- ScAlTa2O8 (P2/m): HLE17 hole effective mass (harmonic mean over directions) 2.237 mₑ
- K3HF2 (P-3m1): LDA (remark: doubtful) hole effective mass (harmonic mean over directions) 3.956 mₑ
- Lu5YO9 (P31m): r2SCAN+D3(BJ) hole effective mass (harmonic mean over directions) 0.951 mₑ
- B5N3PAs (Imm2): LDA (remark: doubtful) hole effective mass (harmonic mean over directions) 0.287 mₑ
- Sr3BN3 (P4/mmm): PBEsol (remark: doubtful) hole effective mass (harmonic mean over directions) 0.553 mₑ
- Tl3TaTe4 (I-43m): r2SCAN hole effective mass (harmonic mean over directions) 0.596 mₑ
- Na2CaHfTe4 (P2/m): optB88-vdW (remark: doubtful: the gap is so narrow that the bands may be inverted) hole effective mass (harmonic mean over directions) 0.271 mₑ
- AgZn2AlO4 (I-42m): LDA hole effective mass (harmonic mean over directions) 2.250 mₑ
- MgAs2O6 (C2/m): PBEsol hole effective mass (harmonic mean over directions) 2.933 mₑ, G_H 36.15 GPa, modulus of elasticity (Hill average) 87.94 GPa, isotropic Poisson ratio (VRH) 0.216, longitudinal sound velocity v_l (polycrystalline) 4.996 km s⁻¹
- Mg2AlNbO6 (Fm-3m): HSE06 (remark: doubtful) hole effective mass (harmonic mean over directions) 1.304 mₑ
- Sn4Se5S3 (Cm): HSE06 (remark: doubtful) hole effective mass (harmonic mean over directions) 0.706 mₑ
- Sr2AsBr (R-3m): PBEsol hole effective mass (harmonic mean over directions) 0.543 mₑ, G_H 18.71 GPa, modulus of elasticity (Hill average) 46.60 GPa, elastic stiffness constant C11 62.48 GPa, elastic stiffness constant C12 18.79 GPa
- Cu2Ga2SeS3 (C2): MS-B86bl hole effective mass (harmonic mean over directions) 0.357 mₑ, energy of mixing ΔE_mix (reference states: CuGaSe2 and CuGaS2, both in space group I-42d) 5.452 meV per atom
- Sr2SnI6 (C2/m): rVV10 hole effective mass (harmonic mean over directions) 0.934 mₑ, G_H 6.44 GPa, modulus of elasticity (Hill average) 16.93 GPa, isotropic Poisson ratio (VRH) 0.314
- K2Pt3Se4 (Fmmm): r2SCAN hole effective mass (harmonic mean over directions) 0.593 mₑ
- RbCsI2O6 (Pm): vdW-DF3-opt2 hole effective mass (harmonic mean over directions) 0.680 mₑ